formula  case  theory  remark  binding energy of the W 4f7/2 photoemission line (zero at the Fermi level, calibrated using one measured line) [eV]  ΔBE(W 4f7/2) vs. the substrate peak [eV]
bare W(110)  surface W atom (bonded to H and 10 W; level with the adsorbate-free surface's top heavy atom; one of 4 alike) beside the adsorbed product of the step H2 → H* + H* (H2 dissociates at a bond to H), coverage 0.88 per nm²  PBEsol ΔSCF on r2SCAN+rVV10 geometries  its lab check passed, but had no case like this; the product may have lower forms  31.23  -0.16